DFT results

When the O-site N dopant in amorphous InGaZnO (In/Ga/Zn = 2/3/1) (at an O site originally bonded to Ga at 1.83 Å, In at 2.01 Å, In at 2.33 Å) is calculated with hybrid DFT (HSE06) (remark: a learned potential made the glass; not checked against measurements, and a related check on crystals missed; a single hole may be bound too weakly; one site in one model), the U_eff is 0.29 eV.
We ran RPBE ΔSCF on r²SCAN+rVV10 geometries on a Si atom (bonded to C and 3 Cl) of intact adsorbed Si(nPr)Cl3 on clean Mo(110) surface (coverage 0.89 per nm²) (remark: its lab check passed, but had no case like this; at best metastable, as a reacted form is lower) and found that its binding energy Eb of the silicon 2p3/2 level with respect to the Fermi energy after calibration to one experimental line is 102.68 eV.
We ran DFT (r2SCAN) on a defect pair of interstitial oxygen and interstitial oxygen in baddeleyite (zirconia) (charge -2) (remark: such values missed their lab check) and found that its initial-state O 1s BE shift vs. pristine bulk (one atom at 3.0 Å from the defect center, lower-valued of 2 distinct environments there) is -0.57 eV, its initial-state ΔEB(O 1s) w.r.t. perfect crystal (one atom at r = 3.0 Å from defect center, higher-valued of 2 site types at this r) is -0.49 eV, its O 1s initial-state CLS (binding-energy scale, perfect-crystal reference) of one atom at a distance of 3.1 Å from the defect centre is -0.20 eV, its O 1s initial-state CLS (binding-energy scale, perfect-crystal reference) of one atom at a distance of 3.4 Å from the defect centre is -0.26 eV and its O 1s initial-state CLS (binding-energy scale, perfect-crystal reference) of one atom at a distance of 3.5 Å from the defect centre is -0.31 eV.
When the band of the Mo-N stretch of N bonded to Mo and Si (mixed with the Si-N stretch of N bonded to Mo and Si; one mode per cell) at the reacting site after the step N-MoCl4* + NH3 → N-MoCl3(NH2)* + HCl (earlier: MoCl5 binds at N-H and loses Cl as HCl; one surface proton had also moved) on β-Si3N4(0001) with NH2 and NH coverages of 6.0 and 6.0 nm⁻² (1.5 nm² cell) is calculated with r²SCAN+rVV10 (remark: such values missed their lab check in r2SCAN+rVV10; the product may have lower forms), the harmonic wavenumber is 1076 cm-1 and the vibrational wavenumber in the harmonic approximation with hydrogen exchanged for deuterium is 1093 cm-1.
We ran DD-RSH-CAM on ruthenium on the indium site in ordered In0.75Al0.25As (space group P-43m) (an ordered alloy) (remark: a lower state may be missing) and found that its zero-phonon energy for hole capture at a centre of charge 0 is 0.54 eV, its Franck–Condon relaxation energy on hole trapping by the 0 charge state is 0.25 eV, its mean phonon energy ħω for hole capture at q = 0 is 23 meV, its lower-bound estimate of the Huang–Rhys parameter S for hole trapping in charge state 0 is 10.8, its classical hole capture barrier from the configuration coordinate diagram (initial charge 0) is 0.08 eV and its PL band maximum ħω_max for radiative capture of a VBM hole in charge state 0 is 0.29 eV.
We ran r²SCAN+rVV10 on an isolated Ti adatom on O-terminated TiN(111) (a full O monolayer in place of the next N layer) (remark: an idealized termination) and found that its d_min(adatom–O) at the lowest-energy adsorption site is 1.90 Å, its adatom height at the lowest-energy site, relative to the outermost atom of the clean surface is 1.06 Å, its net Bader charge at the lowest-energy adsorption site is 1.64 e and its abs(μ_spin) on the adatom (Hirshfeld, lowest site) is 0.93 μB.
We ran PBEsol on r²SCAN geometries on interstitial Cu in amorphous SrTiO3 (mean over cells' lowest sites) (remark: not checked against measurements; a learned potential made the glass) and found that its (+2/+1) thermodynamic transition level above the valence band edge is 0.84 eV.
We ran r²SCAN with a full core hole on a hydroxyl's O at interstitial H (charge +1) in amorphous multicomponent oxide with In, Ga and Zn cations in a mole ratio of 5:1:6 (remark: such values missed their lab check; a learned potential made the glass; some sites include a lasting rearrangement of the glass) and found that its O K-edge XAS onset energy averaged over 16 sites (at a cross section of 0.25 Mb, broadened by 1 eV, aligned to the experimental ZnO peak) is 533.16 eV, its minimum O K-edge absorption onset over 16 sites (cross-section threshold 0.25 Mb, 1 eV broadening, calibrated to the measured ZnO peak) is 532.60 eV, its max E_onset of the O K edge (16 sites, σ_abs = 0.25 Mb, broadening 1 eV, aligned to exp. ZnO peak) is 533.66 eV, its variability (1 SD) of the O K-edge absorption threshold across 16 sites is 0.34 eV, its mean O K-edge leading-edge position at 0.25 Mb for the 8 sites with 2 In and 1 Zn in the first coordination shell (1 eV broadening, calibrated to the experimental ZnO peak position) is 533.08 eV and its mean O K-edge leading-edge position at 0.25 Mb for the 5 sites with 1 In and 2 Zn in the first coordination shell (1 eV broadening, calibrated to the experimental ZnO peak position) is 533.25 eV.
We ran DFT (r2SCAN) on near-interfacial V_O defect with one N atom added, a-HfO2 on a-InGa3Zn2O8 (0.1 Å into the amorphous HfO2 from interface 2) (remark: one site in one model; the defect moves or rebonds away from this site; a lower structure may be missing; includes a wider rearrangement of the stack; its depth differs with its charge; not checked against measurements) and found that its passivation reaction energy referenced to N2 molecules, with the Fermi level at mid-gap of amorphous InGa3Zn2O8 (negative = exothermic) is 2.56 eV and its passivation reaction energy with NH3 as source and 3/2 H2 as by-product, EF at mid-gap of amorphous InGa3Zn2O8 (negative if exothermic) is 3.55 eV.
When one H atom captured by and sitting in an O vacancy of amorphous InGaZnO4 (charge -1, with H bonded to In at 1.84 Å, Zn at 2.13 Å, and 2.65 Å from the nearest O) is calculated with DFT (r2SCAN) (remark: a learned potential made the glass; this method's wavenumbers just missed their lab check), the highest harmonic vibrational frequency of H is 1299 cm-1 and the Bader charge of the hydrogen atom is -0.47 e.
When Hf in place of one Cu atom 1.0 Å below the Al-terminated θ-CuAl2(001) surface is calculated with rev-vdW-DF2 (remark: this method missed its lab check on pure metals; a whole plane shifted sideways, so it may depend on the slab's size), the reaction energy ΔE for host + Hf(s) → Hf-substituted host + Cu(s) is 0.75 eV.
When the etch step *HfF5 + HCl(g) → *HfF5-Cl + H (on 1 F) (HCl splitting its H-Cl bond) on fluorinated m-HfO2(-111) with 18.3 F/nm² (1.31 nm² cell) is calculated with HSE06-D3(BJ)//r²SCAN+rVV10 (remark: not checked against measurements; the surface is metastable, as it has a lower form), the binding energy of the reactant on the surface before reaction (negative if bound) is -0.35 eV.
We ran DFT (r2SCAN) on an O atom (bonded to 3 In and 1 Zn; to 2 In and 1 Zn without the defect; 3.58 Å from the defect) at an O vacancy (charge 0; the missing O was bonded to 3 In and 1 Zn; nearest metals Zn at 1.8 Å, In at 2.1 Å, In at 2.6 Å, In at 2.7 Å and Ga at 3.1 Å) in amorphous multicomponent oxide with In, Ga and Zn cations in a mole ratio of 4:2:3 (remark: not checked against measurements; a learned potential made the glass; with the core hole its sign may differ) and found that its initial-state O 1s core-level shift (CLS) from the mean O binding energy in the defect-free film is -0.14 eV and its initial-state ΔBE(O 1s) vs. the same atom without the defect is 0.10 eV.
We ran CCSD(T)//ωB97X-D3(BJ) on gaseous NBr3 (name: nitrogen tribromide) and found that its vertical ionisation energy (VIE) is 9.75 eV.
When the aqueous cleavage of the Si-O bond of Si(CH2CH2CF3)(OH)2-OSiH3 (a cluster model of a low-k film or a silane's monolayer) by F⁻ (3 further explicit waters, etchant at 1 mol/L, associative path) is calculated with ωB97M-V/C-PCM//B3LYP-D4 (remark: this method missed its lab check), the Gibbs free energy of the reactant complex relative to the separated reactants at 25 °C is 14.2 kJ/mol, the free energy of the Si–F bond-forming transition state TS1 relative to the isolated reactants at 25 °C is 44.1 kJ/mol, the Gibbs free energy of the intermediate (adduct) relative to the separated reactants at 25 °C is 34.8 kJ/mol, the Gibbs energy of the Si–O cleavage transition state (TS2) at 25 °C measured from the reactants at infinite separation is 59.6 kJ/mol and the ΔG(separated reactants → product complex) at 25 °C is 33.1 kJ/mol.
When Mn substituting for In at the I1 intrinsic stacking fault on (0001) in indium nitride (InN) (space group P63mc) (charge -1) is calculated with DFT (r2SCAN) (remark: not checked against measurements; the charge may not stay on the guest), the dopant segregation energy at the site closest to the fault plane, taken from the side of the polar fault with the lower dopant energy, negative values meaning segregation is favored is 0.076 eV and the dopant segregation energy at the most favorable site near the fault, taken from the side of the polar fault with the lower dopant energy, negative values meaning segregation is favored is -0.004 eV.